Computed values

Within RPBE//rev-vdW-DF2, Co(CO)3(NO) adsorbed on Si-terminated CoSi2(111) precovered with 8.1 Cl per nm² (1.12 nm² cell) (remark: the same calculation in rev-vdW-DF2 missed its lab check on clean surfaces; the surface itself rearranges) is found to have an adsorption energy (negative values indicate binding) of 0.13 eV and a ΔE_ads relative to the clean surface (positive = weaker adsorption) of -0.08 eV.

Within r²SCAN+rVV10, the reaction Ag* + CO(g) → Ag(CO)* at a top Ag atom (originally bonded to 4 Cl) on (100) facet of AgCl (1.81 nm² cell) (remark: not checked against measurements; the whole slab distorted, so it may not be the real surface) is found to have a ΔE_uptake of the ligand of -0.45 eV.

The mean spectrum of 8 random O atoms in amorphous In-Ga-Zn-O (In:Ga:Zn = 5:1:6) (defect-free, quenched sample 6, 1 eV broadening, energy scale calibrated to ZnO's measured peak) was studied in r²SCAN with a full core hole (remark: not checked against measurements; a learned potential made the glass), where its σ_abs at the only O K-edge peak equals 0.92 Mb.

Within r²SCAN+rVV10, the reaction Al(CH3)3(g) → Al(CH3)2* + CH3* (dissociative adsorption; the two halves go to the two atoms of one dimer) at whichever two nearby dimer atoms give the lowest path (bare Ge and bare Ge) on clean (001) surface of germanium with 2×1 periodicity (2.56 nm² cell) (remark: this method missed its lab check on barriers; no saddle was found) is found to have an activation barrier from the start of the path of 0.00 eV.